DFT results

In experiments on GaAs (cubic, F-43m), the bulk modulus is 75 GPa. According to PET-OMat-S (machine-learned potential), GaAs (gallium arsenide) [P63/mmc] has a bulk modulus of 74 GPa. At the GGA-PBEsol level, Cd6Sn2Se7Te [Pm] shows a mean distance from the Cd site to its 6 nearest neighbours of 2.863 Å.